First-principles data

Crystal  Symmetry  Functional  Remark  Result
intermetallic Sc2TaZn6  P6/mmm, No. 191  PBEsol  -  lowest zone-center optical phonon frequency (negative if imaginary) 91.48 cm^-1
K2CaMgAs2 (potassium calcium magnesium arsenide)  P-4m2, No. 115  PET-OMat-S (machine-learned potential)  -  C44 10.33 GPa; Poisson's ratio (Voigt–Reuss–Hill average) 0.249; longitudinal sound speed in the polycrystalline material 4.048 km s⁻¹; v_t (polycrystal) 2.341 km s⁻¹; elastic-constant Debye temperature T_D 247.6 K
Sr3ZnO4 (strontium zinc oxide)  I-42m, No. 121  PBEsol  doubtful: the cell is unstable against strain in DFT  C11 204.0 GPa; C12 75.56 GPa; C13 51.26 GPa; C33 55.11 GPa; C44 10.94 GPa
BaSrCaAs2 (barium strontium calcium arsenide)  Cmc21, No. 36  r²SCAN  without LO-TO splitting  highest-frequency Γ mode without LO–TO splitting 241 cm^-1